First-principles data

crystal & symmetry & system & functional & remark & result & lab value \\
\hline
Bi1 Cd3 P1 & #67 & - & PBEsol & - & volumetric mass density 7.428 g/cc; mean nearest-neighbour distance 2.696 Å; lattice parameter along the a axis 7.681 Å; lattice constant b 10.60 Å; lattice parameter c 6.338 Å; Bi-site bond length averaged over the 6 nearest neighbours 3.102 Å & - \\
double perovskite MoCoBa$_{2}$O$_{6}$ & - & -1% (001) biaxial strain & r²SCAN & doubtful: the cells may differ in a second way, such as a distortion that only some of them made, so their differences needn't come from the stated change & volumetric mass density 6.617 g/cc; mean nearest-neighbour distance 2.123 Å; minimum first-shell coordination distance d$_{min}$ of Mo 1.930 Å; longest Mo–X distance (X = first-shell neighbor) 1.934 Å; lattice strain perpendicular to the (001) planes 2.913 % & - \\
Ge4 Mo1 Ti1 & #13 & - & r²SCAN & - & volumetric mass density 7.749 g/cc; mean nearest-neighbour distance 2.587 Å; lattice parameter along the a axis 6.115 Å; lattice constant b 4.934 Å; lattice parameter c 6.170 Å; lattice parameter β (conventional cell) 90.65 degrees & - \\
Cd3SnS2Te2 & P4/mmm & - & r²SCAN & - & volumetric mass density 6.316 g/cc; mean nearest-neighbour distance 2.854 Å; lattice parameter along the a axis 4.135 Å; lattice parameter c 11.92 Å; Cd-site bond length averaged over the 6 nearest neighbours 2.933 Å & - \\
Ba2 O6 Sn1 Ti1 & #123 & Pmmm initial structure & PBE & - & volumetric mass density 6.495 g/cc; mean nearest-neighbour distance 2.183 Å; lattice parameter along the a axis 4.102 Å; lattice parameter c 8.163 Å; shortest Sn nearest-neighbor distance 2.051 Å & - \\
Ni2 S1 Se1 & #187 & - & PBE & - & volumetric mass density 6.554 g/cc; mean nearest-neighbour distance 2.429 Å; lattice parameter along the a axis 3.569 Å; lattice parameter c 5.247 Å; Ni-site bond length averaged over the 7 nearest neighbours 2.454 Å & - \\
Nb2TiMoO8 & Pmmm & - & PBEsol & - & volumetric mass density 5.661 g/cc; mean nearest-neighbour distance 1.988 Å; lattice parameter along the a axis 2.886 Å; lattice constant b 6.767 Å; lattice parameter c 6.872 Å; Mo-site bond length averaged over the 6 nearest neighbours 2.010 Å & - \\
Mg1 S2 Sn1 & #99 & - & rev-vdW-DF2 & - & volumetric mass density 3.503 g/cc; mean nearest-neighbour distance 2.554 Å; lattice parameter along the a axis 4.912 Å; Mg-site bond length averaged over the 4 nearest neighbours 2.474 Å & - \\
Nb1 O8 Ru1 W2 & #65 & - & PBE & - & volumetric mass density 8.402 g/cc; mean nearest-neighbour distance 1.993 Å; lattice parameter along the a axis 6.905 Å; lattice constant b 6.968 Å; lattice parameter c 5.665 Å; Ru-site bond length averaged over the 6 nearest neighbours 2.039 Å & - \\
strontium metaplumbate (SrPbO$_{3}$) & #221 & - & PBE & - & volumetric mass density 7.204 g/cc; mean nearest-neighbour distance 2.323 Å; lattice parameter along the a axis 4.291 Å; Pb-site bond length averaged over the 6 nearest neighbours 2.146 Å & SrPbO3 (orthorhombic distorted perovskite, Pnma): density 7.79 g/cm³ \\
wurtzite boron monophosphide & - & - & rev-vdW-DF2 & - & volumetric mass density 2.960 g/cc; mean nearest-neighbour distance 1.962 Å; lattice parameter along the a axis 3.195 Å; lattice parameter c 5.303 Å; shortest B nearest-neighbor distance 1.962 Å & BP (cubic, F-43m): density 2.97 g/cm³ \\
Ni1 Pt1 & #187 & - & LDA & - & volumetric mass density 16.46 g/cc; mean nearest-neighbour distance 2.586 Å; lattice parameter along the a axis 2.668 Å; lattice parameter c 4.154 Å; Pt-site bond length averaged over the 12 nearest neighbours 2.627 Å & - \\